Calculations on the third transition state in the aqueous cleavage of the Si-N bond of SiF2-NH in the ring SiF2NH(SiH2NH)3 (a cluster model of silicon nitride) by F⁻ (3 further explicit waters, etchant at 1 mol/L, associative path; at this point: Si-F forms) with B3LYP-D4/C-PCM yield a Si–N distance to the leaving group of 1.937 Å, an imaginary frequency magnitude of 135 cm^-1, an incipient Si–F bond length of 2.433 Å and an entering group–reaction centre–leaving group angle of 75 °.
With r²SCAN+rVV10, we obtain for the reaction As-Se + HF → As-F + H-Se of one molecule with one As-Se bond in As2Se3 (amorphous) (at one 2.4 Å bond picked as typical, with the attacked As bonded to 3 Se, and the leaving Se to 2 As at an angle of 100° to the bond) (remark: barely checked against measurements; a learned potential made the glass; probably about 0.2 eV too low, to judge by coupled cluster on molecules; the highest of 2 saddles) an E_TS (vs. free gas + empty glass) of 1.04 eV and a ΔE‡ relative to the molecule's lowest minimum beside the bond of 1.44 eV.
Calculations on initially bare cubic TaN(100), after replacing 1.3 N per nm² by 2 O each (0.77 nm² cell) with r²SCAN+rVV10 (remark: a rebuilt layer, which a real surface needn't reach; from a provisional projection; r2SCAN+rVV10's magnetism here may be an artefact; the starting surface has a lower form) yield a mean ICOHP of the intact Ta–N back bonds before modification, for surface Ta bonded to 1 O of the added atoms of -4.00 eV and a post-modification mean ICOHP of surviving back bonds to N at surface Ta bonded to 1 added O of -7.43 eV.
With HSE, we obtain for an O atom in an interstitial position near the boundary between orthorhombic Hf0.5Zr0.5O2(100) and amorphous SiO2 (0.4 Å into the orthorhombic Hf0.5Zr0.5O2 from interface 1, bonded to 1 Hf + 2 O at charge +2, bonded to 1 Hf + 1 Si + 1 Zr at charge -2, Fermi level at the VBM of orthorhombic Hf0.5Zr0.5O2, against O2 molecules) (remark: one site in one model; not checked against measurements) a formation energy of the defect with charge q = +2 of -1.56 eV.
With HSE06 ΔSCF on r²SCAN geometries, we obtain for P_Si in zircon-type ZrSiO4 (charge -1, atom: P with 3 O at 1.56 to 1.59 Å and 1 Si at 2.32 Å, part of the defect) (remark: such values missed their lab check, which had only other elements) a P 2p binding energy minus that of phosphorus substituting for silicon in charge state +1 of -2.67 eV.
Calculations on the reactant complex of the gas-phase protolysis Ir(cod)Cp + HI → Ir(cod)I + CpH (singlet; cod: 1,5-cyclooctadiene) with PW6B95-D3(BJ)//ωB97X-D3(BJ) (remark: not checked against measurements) yield a ΔH(298 K) relative to separated reactants of -28.7 kJ/mol.
Calculations on Ni on Hf's site in HfSiO4 (space group I41/amd) (charge -2, spin 1, about C2v symmetry, nucleus: O with 1 Si at 1.61 Å, 1 Ni at 2.07 Å and 1 Hf at 2.18 Å, 2.07 Å from the atom with the most spin, mean of 2 alike) with PBEsol on HSE06 geometries yield a ¹⁷O hyperfine coupling (A_xx + A_yy + A_zz)/3 of -27.5 MHz, an anisotropic ¹⁷O hyperfine coupling constant b (A∥ = a + 2b) of -4.39 MHz, a ¹⁷O quadrupolar coupling constant C_Q of 3.12 MHz and a net unpaired spin inside the atomic Voronoi polyhedron of 0.046 electrons.
Calculations on gaseous In(OEt) (name: ethoxoindium) with binary-encounter-Bethe (BEB) theory on Hartree-Fock orbitals with an ωB97M-V threshold (remark: this method missed its lab check) yield a total electron-impact ionization cross section at the peak of 11.2 Å².
With r²SCAN, we obtain for the N_O–V_O complex in tetragonal GeO2 (charge +4, C1 but nearly Cs symmetry, local vibrational mode: the 2nd highest of 2, mainly a stretch of Ge-N) a fractional contribution of the defect's nitrogen atom to the kinetic energy of the mode of 0.84, a kinetic energy fraction of the mode localized on a Ge neighbor at 1.79 Å from the defect N of 0.06, a normalized kinetic energy distribution (KED) weight in the mode for a neighboring O atom 1.31 Å away from the defect's N of 0.03 and an angle of the mode eigenvector to the crystallographic c axis at the defect's nitrogen atom of 22 °.
With RPBE ΔSCF on r²SCAN+rVV10 geometries, we obtain for a surface Ta atom (bonded to 10 Ta, and to Ga of the adsorbate; level with the adsorbate-free surface's top heavy atom; one of 2 alike) beside reacted GaMe3 (split into CH3Ga (on Ta) and 2 × CH3 (on Ta)) on bare Ta(110) (coverage 0.81 per nm²) (remark: its lab check passed, but had no case like this; other products may be lower) an E_B(Ta 4f7/2) (E_F = 0, calibrated to one experimental line) of 21.74 eV and a XPS chemical shift of Ta 4f7/2 from the substrate component of 0.17 eV.
With LC-ωPBE-D3(BJ)/SMD//B3LYP-D4, we obtain for the breaking by water, helped by H3PO4, of the Si-Si bond of an edge Si(OH)2-Si on a ten-atom silicon cage capped with H (a (100)-face cluster model of silicon), in aqueous solution (3 further explicit waters, etchant at 1 mol/L, associative path) (remark: this method missed its lab check) a Gibbs energy change ΔG for forming the prereaction complex from the separated reactants at 25 °C of 14.7 kJ/mol, an activation free energy from the separated reactants to the first transition state (Si–O bond formation) at 25 °C of 71.6 kJ/mol, a relative free energy ΔG of the adduct IM1 at 25 °C (separated reactants taken as zero) of 68.1 kJ/mol, a relative Gibbs free energy of transition state 2 at 25 °C (Si–Si bond cleavage and H transfer, separated reactants taken as zero) of 99.0 kJ/mol, a G_rel of intermediate 2 after bond scission and attachment of a new group to the center (25 °C, reference: separated reactants) of 92.6 kJ/mol and a Gibbs free energy of TS3 (H transfer) relative to the separated reactants at 25 °C of 87.3 kJ/mol.
Calculations on a surface Si atom (bonded to 3 O, and to Cl of the adsorbate; 0.6 Å below the adsorbate-free surface's top heavy atom) beside the adsorbed product of the step HfCl4 → HfCl3* + Cl* on clean (0001) surface of α-quartz SiO2, reconstructed into siloxane bridges (coverage 0.70 per nm²) with PBEsol ΔSCF on r²SCAN+rVV10 geometries (remark: its lab check passed, but had no case like this; the product may have lower forms) yield an E_B(Si 2p3/2) (adsorbate-free surface E_vac = 0, calibrated to one experimental line) of 108.74 eV and a XPS chemical shift of Si 2p3/2 from the substrate component of 0.01 eV.
Calculations on Mn_Sc in cubic Sc2O3 (on the 8a site with 6 O neighbours at a mean 2.12 Å) with r²SCAN with HSE06 band edges (remark: such peaks were too low in GaN; this method missed its lab check on levels) yield a luminescence band maximum for radiative capture of an electron by the defect with charge +1 of 1.69 eV.
Calculations on atomic Cl adsorbed on Si-terminated MnP-type RhSi(011) (axes b < a < c) precovered with 4.4 CH2CHCH2 per nm² (1.58 nm² cell) with rev-vdW-DF2 (remark: this method missed its lab check on clean surfaces; the layer rearranges into a higher form than its reference, and a lower one may exist) yield an adsorption energy, with more negative values meaning stronger binding of -2.90 eV and a ΔE_ads relative to the clean surface (positive = weaker adsorption) of 0.73 eV.
Calculations on conversion of surface-bound cyclo[CH(O)CHCHCHCH] to cyclo[CCHCH(O)CHCH] by O adatoms, with OH* as co-product, on Rh(100) with optB88-vdW//rev-vdW-DF2 (remark: the same calculation in rev-vdW-DF2 missed its lab check) yield an E_act vs. separately adsorbed reactants of 1.52 eV.
Calculations on a shorted capacitor of wurtzite Al0.67Sc0.33N (0001) between Mo(110) electrodes (8 cation planes thick, ordered alloy with zigzag chains of the rarer cation, bcc Mo strained to fit the film, single domain, with Ti in place of the metal of the electrode's first plane at its top interface, polarized toward the top interface) with r²SCAN+rVV10 (remark: not checked against measurements) yield a bulk-averaged out-of-plane polar cation–anion offset Δz_bulk of 0.50 Å.
Calculations on a surface Si atom (bonded to O and 2 Ge, and to C of the adsorbate; 1.3 Å below the adsorbate-free surface's top heavy atom) beside reacted C2H4 (inserted into a surface Ge-Si bond) on (OH + H)/Si0.5Ge0.5(100) (Si–OH and Ge–H on each dimer, alternate sides of the row) (coverage 0.82 per nm²) with HSE06 ΔSCF on r²SCAN+rVV10 geometries (remark: one random arrangement of the alloy; other products may be lower) yield an E_B(Si 2p3/2) (adsorbate-free surface E_vac = 0, calibrated to one experimental line) of 104.67 eV and a XPS chemical shift of Si 2p3/2 from the substrate component of 0.94 eV.
Calculations on Ta on Hf's site in HfZrO4 (space group Pc) (net spin 0 μB at charge +1 and 1 μB at charge 0) with HSE (remark: the host also self-traps holes; such energies were too low in their lab check) yield a classical (Franck-Condon) emission energy for radiative hole capture at charge 0 of 3.73 eV and an E_abs for hole photoemission to the valence band from q = +1 (vertical) of 5.50 eV.
With optB88-vdW//rev-vdW-DF2, we obtain for the decomposition of SiH3CH3* to CH3* + SiH3* on Cl-covered Co/Si-terminated CoSi(100) at 8.5 Cl/nm² (1.17 nm² cell) (remark: the same calculation in rev-vdW-DF2 missed its lab check on clean surfaces' barriers; the saddle has no imaginary mode on a rigid slab; the layer rearranges into a higher form than its reference, and a lower one may exist) a transition-state energy relative to the gas-phase reactant of 2.91 eV.
With r²SCAN, we obtain for a Ga dangling bond (backed by three N) with Zn in place of the Ga near the interface of SiO2 on the polar faces of GaN (0.6 Å into the GaN from interface 1, the Ga face, (0001), of GaN against SiO2) (remark: one site in one model; shallow levels aren't counted) an equilibrium defect charge state across the full band gap of GaN of 0.00 e.
Calculations on RuOF4 adsorbed on Ru(0001) precovered with 9.8 O per nm² (1.02 nm² cell) with RPBE//rev-vdW-DF2 (remark: the same calculation in rev-vdW-DF2 missed its lab check on clean surfaces; the layer rearranges into a higher form than its reference, and a lower one may exist) yield an adsorption energy, with more negative values meaning stronger binding of -0.01 eV and a ΔE_ads relative to the clean surface (positive = weaker adsorption) of 2.97 eV.
Calculations on an H atom (of a hydroxyl; nearest O at 0.981 and 1.86 Å; its O has Ga at 1.81 Å (which has 4 O), Ga at 2.06 Å (4 O)) at interstitial H (charge -1; as a hydroxyl; nearest metals Ga at 2.4 Å, Ga at 2.5 Å, Ga at 2.7 Å, Ga at 2.8 Å and In at 3.2 Å) in amorphous ternary oxide containing indium and gallium in a mole ratio of 1 to 2 with HSE06 on r²SCAN geometries (remark: such values missed their lab check, which had only other elements; a learned potential made the glass; it may ionize in a larger cell; metals trap two of the electrons, and in HSE06 such forms are almost never as stable as charge +1) yield an electric quadrupole coupling constant C_Q of the ²H nucleus of 0.243 MHz and an asymmetry parameter of the nuclear quadrupole interaction of 0.09.
With G0W0@ωB97X-D3(BJ)//ωB97X-D3(BJ), we obtain for gaseous MoOCl(OiPr) (name: chloro(isopropoxo)oxomolybdenum) (remark: not checked against measurements) an ionisation energy of occupied level 7, counted from the highest, degenerate levels grouped of 11.6 eV, an ionisation energy of occupied level 8, counted from the highest, degenerate levels grouped of 12.3 eV, an ionisation energy of occupied level 9, counted from the highest, degenerate levels grouped of 12.4 eV, an ionisation energy of occupied level 10, counted from the highest, degenerate levels grouped of 13.4 eV, an ionisation energy of occupied level 11, counted from the highest, degenerate levels grouped of 13.4 eV and an ionisation energy of occupied level 12, counted from the highest, degenerate levels grouped of 13.4 eV.
With r²SCAN, we obtain for Te substituting for Cu at the Σ9 (221)[1-10] symmetric tilt grain boundary in fcc Cu (one Te atom per 0.39 nm² of boundary, pulled along its normal at 0 K with the lateral lattice held, 80-site bicrystal 5.1 Å across at its narrowest with boundaries 12 Å apart) (remark: not checked against measurements; less sure, as a step didn't converge; the boundary with Te gave way in part first, so it may depend much on the loading steps) a theoretical tensile strength change compared with the solute-free boundary of -32.1 %.
Calculations on the transition state of the gas-phase protolysis Cu(P(CH3)3)Cp + HCOOH → Cu(P(CH3)3)(HCOO) + CpH (singlet path) with ωB97X-D3(BJ) yield a length of the breaking Cu–C bond of 2.22 Å, a Cu–C Mayer BO (bond being broken) of 0.70, a length of the breaking H–O bond of 1.27 Å, a H–O Mayer BO (bond being broken) of 0.41, a d(Cu–O) of the forming bond of 2.05 Å and a Mayer bond order of the forming Cu-O bond of 0.34.
With DD-PBE0 on HSE06 geometries, we obtain for interstitial N in wurtzite ZnO (space group P63mc) (charge 0, spin 1/2, about Cs symmetry) a summed spin population Σρ(N) of 0.74 electrons, a summed spin population Σρ(O) of 0.21 electrons and a summed spin population Σρ(Zn) of 0.04 electrons.
Calculations on a gas-phase ligand-exchange intermediate (reactants ReCl5 + Al(CH3)3, products Re(CH3)Cl4 + Al(CH3)2Cl) (triplet, with both the old and the new bonds) with ωB97X-D3(BJ) yield an entropy with respect to the infinitely separated reactants (298 K, 1 bar) of -180.0 J/(mol K), a Hirshfeld fragment charge (first reactant) of -0.04 e and a summed atomic spin populations Σρ_spin of the reactant 1 fragment of 1.95.
With ωB97M-V//ωB97X-D3(BJ), we obtain for gas-phase ligand exchange between TaF5 and In(CH3)3 to form Ta(CH3)F4 and In(CH3)2F a κ_Eckart (highest TS, 100 °C) of 1, a κ_Eckart (highest TS, 200 °C) of 1, a κ_Eckart (highest TS, 300 °C) of 1 and a κ_Eckart (highest TS, 400 °C) of 1.
With rev-vdW-DF2//r²SCAN+rVV10, we obtain for the reaction Ti* + GeCl4(g) → [1 Ge in Ti's place]* + TiCl4(g) at a top Ti atom (originally bonded to 5 O) on uncovered (110) surface of TiO2 in the rutile structure (1.15 nm² cell) (remark: not checked against measurements; sensitive to the slab's thickness) a reaction energy ΔE of the surface conversion of 0.92 eV.
With ωB97M-V//ωB97X-D3(BJ), we obtain for the protonolysis reaction Ir(OH)2F4(g) + H2O(g) → Ir(OH)3F3(g) + HF(g) a κ_Eckart (highest TS, 100 °C) of 1, a κ_Eckart (highest TS, 200 °C) of 1, a κ_Eckart (highest TS, 300 °C) of 1 and a κ_Eckart (highest TS, 400 °C) of 1.
Calculations on an ordered monolayer of the thiol C18H38S (R-SH → RS* + H*, R = octadecyl, H* on a surface anion) on bare RuO2(110) surface (3.4 molecules per nm², 2 per cell) with r²SCAN+rVV10 on rev-vdW-DF2 geometries (remark: not checked against measurements; r2SCAN+rVV10's magnetism here may be an artefact; without spin, though the layer may be magnetic) yield a SAM formation energy per molecule vs the unfunctionalized surface and gas-phase precursor (negative if exothermic) of -3.67 eV.
Calculations on Sc(Me-amd)3 adsorbed on Al/Sc-terminated Al3Sc(111) precovered with 6.9 CH3 per nm² (2.03 nm² cell, Me-amd: N,N'-dimethylacetamidinate) with r²SCAN+rVV10//rev-vdW-DF2 (remark: the same calculation in rev-vdW-DF2 missed its lab check on clean surfaces; it binds differently on the clean surface) yield a ΔE_ads relative to the clean surface (positive = weaker adsorption) of 1.81 eV.